An O atom (neighbours Zn at 1.95 Å (which has 4 O), Zn at 1.96 Å (4 O), Zn at 2.01 Å (4 O), Zn at 2.11 Å (4 O); 2.0 Å from the defect) at an O vacancy (charge +2; the missing O was bonded to 1 Ga and 3 Zn; nearest metals Zn at 2.0 Å, Zn at 2.1 Å, Zn at 2.1 Å, Ga at 2.5 Å and Zn at 3.2 Å) in amorphous 1:3:6 indium-gallium-zinc oxide was studied in DFT-r2SCAN (remark: such values missed their lab check; a learned potential made the glass), where its NQCC C_Q for ¹⁷O equals 1.82 MHz and its electric field gradient asymmetry parameter equals 0.47.
Within HSE06 at r²SCAN's lattice, a pair made of a C dopant on a B site and a H interstitial defect (C_B–H_i) in BN in F-43m (charge 0, C3v symmetry, local vibrational mode: the 2nd highest of 2, a bend or wag of H across its bonds to C and N, 2-fold degenerate) is found to have a harmonic frequency ω of 1593 cm^-1.
A Ga atom (bonded to 5 O; 2.32 Å from the defect) at an O vacancy with two H 3.5 and 4.1 Å away (charge 0; as two H on metals; the missing O was bonded to 1 In and 2 Ga; the metals nearest to the vacant site are Ga at 2.0 Å, In at 2.0 Å, Ga at 2.3 Å, In at 3.0 Å and In at 3.5 Å) in amorphous In-Ga oxide (In:Ga = 1:2) was studied in DFT-r2SCAN (remark: such values missed their lab check; a learned potential made the glass), where its C_Q(⁷¹Ga) equals -20.4 MHz and its electric field gradient asymmetry parameter equals 0.63.
the reaction SiC(CH3)(NCH3)2* → Me-amd* + Si* on Ni/Si-terminated NiSi(010) (axes b < a < c) (Me-amd: N,N'-dimethylacetamidinate) was studied in harmonic transition-state theory on rev-vdW-DF2 (remark: this method missed its lab check on barriers), where its log10 of the reverse rate constant in s⁻¹ at 300 °C, per site at unit coverages equals 0.9.
Within HSE06 + transition-state theory with a kT/h prefactor, a threefold-coordinated Si atom with one dangling bond and three O neighbours, near the interface between SiO2 and Si(001) (3.1 Å into the amorphous SiO2 from interface 1, total charge 0, reaction: Si• + HCl → Si-Cl + H) (remark: one path at one site in one model; not checked against measurements) is found to have a base-10 logarithm of the zero-point-corrected forward rate in s⁻¹ at 125 °C of 8.1, a base-10 logarithm of the zero-point-corrected forward rate in s⁻¹ at 400 °C of 10.3, a log10 of the ZPE-corrected reverse rate constant in s⁻¹ at 125 °C of 1.7 and a log10 of the ZPE-corrected reverse rate constant in s⁻¹ at 400 °C of 6.5.
fluorinated anatase TiO2(101), with 5.2 terminal F and 5.2 bridging F per nm², after adsorbing 1.7 HF per nm² (1.16 nm² cell) was studied in r²SCAN+rVV10 (remark: a rebuilt layer, which a real surface needn't reach), where its mean q_Bader(O) before modification, lifted surface O bonded to 2 added H atoms equals -1.18 e, its post-modification mean Bader charge, lifted surface O bonded to 2 added H equals -1.18 e, its O–Ti bond length before modification, averaged over the intact back bonds of raised surface O bonded to 2 added H equals 1.966 angstrom and its mean d(O–Ti) of intact back bonds after modification (lifted surface O bearing 2 added H) equals 2.119 angstrom.
polar Pca2₁ ZrO2 containing Al on 12.5% of cation sites together with compensating O-site vacancies on 3.12% of O sites (clamped to the polar phase's (111) plane at +2% biaxial strain, in its own lowest orientation, one quasi-random Zr28Al4O62 cell) was studied in HSE06 on r²SCAN+rVV10 geometries (remark: not checked against measurements; the polar phase is strongly distorted; the best-oriented polar phase is strongly distorted), where its relative energy with respect to the ferroelectric Pca2_1 film equals 0.0 meV per formula unit.
Within PBEsol + harmonic transition-state theory on rescaled r²SCAN geometries and vibrations, a single H atom inserted into amorphous Ru37Ta37N26 (mean over cells, no tunneling) (remark: not checked against measurements; for H in metallic glasses such barriers are mostly above the measured ones; a learned potential made the glass; may be off by several orders of magnitude) is found to have a common logarithm of the diffusion coefficient D (m² s⁻¹) at 25 °C of -20.0, a common logarithm of the diffusion coefficient D (m² s⁻¹) at 100 °C of -17.3 and a common logarithm of the diffusion coefficient D (m² s⁻¹) at 400 °C of -12.5.